Computed values

When the etch step (*Si)SiF3 + H2O(g) → *SiH + SiF3(OH)(g) (H2O breaking the last Si-Si back bond) on Si(111), with one H on each top Si atom (1.15 nm² cell) is calculated with ωB97M-V//r²SCAN+rVV10 (remark: not checked against measurements), the adsorption energy before reaction (negative if bound) is -0.21 eV, the reaction energy (from the separated reactants to the separated products) is -0.89 eV, the reaction energy (from the separated reactants to the adsorbed products, before desorption) is -1.11 eV and the desorption energy of the gaseous product is 0.22 eV. We ran HSE06-D3(BJ)//r²SCAN+rVV10 on the etch step (*N)2(*NH)Si(SH) + HF(g) → (*N)2SiF(SH) + *NH2 (HF breaking the Si-N back bond (to *NH)) on β-Si₃N₄(0001) with surface group densities of 6.0 nm⁻² for NH₂ and 6.0 nm⁻² for NH (1.50 nm² supercell) (remark: not checked against measurements) and found that its adsorption energy before reaction (negative if bound) is -0.68 eV and its reaction energy (from the separated reactants to the product) is 1.43 eV. We ran HSE06-D3(BJ)//r²SCAN+rVV10 with a CCSD(T) cluster correction on the etch step (*O)3GeF + H2O(g) → (*O)2GeF(OH) + *OH (H2O breaking the Ge-O back bond; Ge in place of the reacting Si atom) on (101)-oriented α-cristobalite SiO₂ with 4.9 single surface silanol groups per square nanometer (1.63 nm² supercell) (remark: not checked against measurements) and found that its adsorption energy before reaction (negative if bound) is -0.66 eV and its reaction energy (from the separated reactants to the product) is 0.07 eV. When the reaction C2H2(g) → C2H2* (addition to dangling bonds; one C atom bonds to each site) at the two atoms of one dimer (bare Ge and bare Ge) on hydrogen-passivated (2×1) reconstruction of the germanium (001) surface, outside the reaction site (surface cell area 2.56 nm²) is calculated with HSE06-D3(BJ)//r²SCAN+rVV10 (remark: not checked against measurements), the adsorption energy before reaction (negative if bound) is -0.53 eV and the reaction energy (from the separated reactants to the product) is -2.21 eV.